crystal & case & functional & remark & result \\
\hline
fluorinated α-Al2O3 (0001) surface with an F coverage of 15.3 nm⁻² & ligand transfer F* + SiHCl(CH3)2 → Cl* + SiHF(CH3)2, which hands Cl to a top Al atom (originally bonded to 3 O and 3 F), cell area 1.37 nm² & rev-vdW-DF2//r2SCAN+rVV10 & not checked against measurements & initial-state adsorption energy E_ads (negative values indicate binding) -0.25 eV; ΔE_rxn (separated reactants → separated products, lowest-energy surface configuration found) 0.74 eV \\
substitutional nitrogen at the O site in the 180° polarization domain wall lying on (010) in Pca2_1 HfO2 & with the tetragonal pattern reversed and the polar layers in register, which is locally Pbca, at +1% biaxial strain across the polar axis, charge -1, defect at (0.25, 0.75, 0.25) of the non-polar parent's cell, 3-fold O site, one defect per 53 Å² of wall, wall moving with oxygen crossing the cation plane & HSE06 on r2SCAN+rVV10 geometries & not checked against measurements & clean-wall barrier for an equal wall area 0.973 eV \\
free pair of neutral nickel and iodine atoms & spin treatment: unrestricted, state: lowest found & scalar-relativistic PBE0 & unlike r2SCAN's & net unpaired electron count at an internuclear distance of 0.35 Å 3 \\
*CHCHCHO + *O → *CCHCHO + *OH on Cu(111) & - & harmonic transition-state theory on RPBE//rev-vdW-DF2 & - & log10 of the forward rate coefficient in s⁻¹ per surface site at 200 °C, for unit coverages of the reactants 3.8; log10 of the forward rate coefficient in s⁻¹ per surface site at 300 °C, for unit coverages of the reactants 5.5; log10 of the forward rate coefficient in s⁻¹ per surface site at 400 °C, for unit coverages of the reactants 6.7; log10 of the reverse reaction rate per site in s⁻¹ at unit coverages and 300 °C 3.5 \\